Computed values

Formula & Symmetry & System & Theory & Remark & Result \\
\hline
Mo4Al3 & I4/mmm & - & vdW-DF-cx & - & electronic DOS in a window of about ±0.2 eV centered on the Fermi energy 0.635 states/eV per atom \\
BaAg5 & F-43m, #216 & - & r2SCAN & - & electronic DOS in a window of about ±0.2 eV centered on the Fermi energy 0.648 states/eV per atom \\
La3CSb & Pm-3m & - & HISS+SOC & - & electronic DOS in a window of about ±0.2 eV centered on the Fermi energy 0.572 states/eV per atom \\
ordered Ga1.5Al0.5NP & P3m1, #156 & -0.75% uniaxial strain along [11-20] & vdW-DF-C09 & - & electronic DOS in a window of about ±0.2 eV centered on the Fermi energy 0.092 states/eV per atom \\
MgV2Ga4 & I4/mmm, #139 & - & r2SCAN & - & electronic DOS in a window of about ±0.2 eV centered on the Fermi energy 0.432 states/eV per atom \\
TiRu2 & Fd-3m, #227 & on the lattice of TiCo2 & WC & - & electronic DOS in a window of about ±0.2 eV centered on the Fermi energy 0.956 states/eV per atom \\
OsOI2 & Immm & - & HISS+SOC & - & electronic DOS in a window of about ±0.2 eV centered on the Fermi energy 0.269 states/eV per atom; mean Fermi speed 7.100 10⁵ m/s \\
InAl5 & Pmmm, #47 & - & LDA & doubtful & electronic DOS in a window of about ±0.2 eV centered on the Fermi energy 0.388 states/eV per atom \\
ZrRhCo4 & F-43m & - & LDA & - & electronic DOS in a window of about ±0.2 eV centered on the Fermi energy 1.416 states/eV per atom; DOS spin polarization near EF -65.03 %; highest spin moment of any atom 1.424 μ_B \\
YRh2GeAs & I4mm, #107 & - & SG4 & - & electronic DOS in a window of about ±0.2 eV centered on the Fermi energy 0.550 states/eV per atom \\
Ga2NAs & R3m & at 6 GPa & HSE06 & - & electronic DOS in a window of about ±0.2 eV centered on the Fermi energy 0.087 states/eV per atom \\
TiPTe & Immm, #71 & on the lattice of TiPSe & HISS+SOC & - & electronic DOS in a window of about ±0.2 eV centered on the Fermi energy 0.072 states/eV per atom \\
MnRuP4 & P2/m, #10 & - & r2SCAN & - & electronic DOS in a window of about ±0.2 eV centered on the Fermi energy 0.269 states/eV per atom; DOS spin polarization near EF -98.11 %; highest spin moment of any atom 1.220 μ_B \\
ZrPt2SSe5 & P3m1 & +2.25% uniaxial strain along [0001] & r2SCAN+D3(BJ) & - & electronic DOS in a window of about ±0.2 eV centered on the Fermi energy 0.104 states/eV per atom \\
BaAuZn2Sn & I4mm & - & HISS & - & electronic DOS in a window of about ±0.2 eV centered on the Fermi energy 0.313 states/eV per atom \\
BaCu & R-3m, #166 & - & rev-vdW-DF2 & - & electronic DOS in a window of about ±0.2 eV centered on the Fermi energy 0.653 states/eV per atom \\